DFT results

When cubic LiRh3Cu4In8 (Pm-3m) is calculated with r2SCAN meta-GGA, the mass density is 9.31 g cm⁻³, the E_hull (compound itself excluded from the hull) is 117 meV/atom, the E_coh is 3.49 eV/atom and the density of states at the Fermi level is 0.30 per eV per atom.
When monoclinic K3AlO3 (C2/m) is calculated with G₀W₀@r2SCAN, the theoretical smallest direct gap from G0W0 with spin-orbit coupling is 5.86 eV and the theoretical Eg,dir − Eg (G0W0+SOC) is 0.02 eV.